HSE predicts that CsSiS3 (P-1) (+1.5% uniaxial strain along [100]) has a calculated minimum direct energy gap of 3.566 eV. r²SCAN gives PbS2SeTeZn3 (Pm, No. 6) an enthalpy of formation of -0.65 eV atom⁻¹.